Computed values

r2SCAN+U predicts that Ba$_3$BiFe$_2$O$_9$ (P$\bar{3}$m1) has a second-order elastic constant C$_{11}$ of 266 GPa, a second-order elastic constant C$_{12}$ of 88.4 GPa, a second-order elastic constant C$_{13}$ of 76.9 GPa, a second-order elastic constant C$_{33}$ of 274 GPa, a second-order elastic constant C$_{44}$ of 76.8 GPa and a second-order elastic constant C$_{14}$ of 16.4 GPa.

DFT (r2SCAN) predicts that SrLaMg$_2$Ru (P4/mmm) has an imaginary dielectric function ε$_2$ (interband only) at 3 eV of 9.9 and an imaginary dielectric function ε$_2$ (interband only) at 5 eV of 4.5.

DFT (r2SCAN) gives Ag2GeO3 (P212121) a m$_e$*[001] of 0.36 m_e, an electron effective mass m$_e$* along the a direction of 0.52 m_e and a b-axis electron effective mass of 0.81 m_e.

r2SCAN+rVV10 gives TeSeF (P$\bar{1}$) a mean atomic volume of 22.2 Å³/atom.

DFT (r2SCAN) predicts that SnSbP$_2$ (R$\bar{3}$m) (remark: metallic, and in good metals electrons carry most of the heat) has a ratio of bulk to shear moduli (K/G) of 1.89, a longitudinal wave velocity of 4.86 km/s, a transverse wave speed c$_T$ of 2.70 km/s, a mean sound speed of 3.01 km/s, a characteristic Debye temperature Θ of 321 K and an amorphous limit of the lattice thermal conductivity of 0.73 W m⁻¹ K⁻¹.

DFT (r2SCAN) predicts that Be$_2$SiO$_4$ (R$\bar{3}$) has a hole eff. mass (ab plane) of 3.4 m_e and a m$_h$* along c of 4.4 m_e.

r2SCAN+U gives Cd2NiF6 (P42/mnm) a Ni–F nearest-neighbor distance of 2.01 angstrom and a Cd–F nearest-neighbor distance of 2.21 angstrom.

DFT (r2SCAN) predicts that Y$_4$AgAl (P4/mmm) has a largest local spin moment inside an integration sphere of 0.30 μB.